First-principles data

According to r²SCAN, Sc6N5 (C2/m) has a colour CIELAB (L*) of 53, a colour CIELAB (a*) of 3, a colour CIELAB (b*) of -3 and a colour CIELAB (C*) of 5.
At the r²SCAN+rVV10 level, monoclinic Nb₄OTe₉I₄ (C2/c, No. 15) shows a mean Bader basin volume (Nb) of 14.6 Å³, a mean Bader basin volume (O) of 9.7 Å³, a mean Bader basin volume (Te) of 36.2 Å³ and a mean Bader basin volume (I) of 47.1 Å³.